Simulation summary

According to r2SCAN+rVV10, PAt<sub>3</sub>O<sub>4</sub> (#43) has a magnetic moment of 0.00 μB/atom.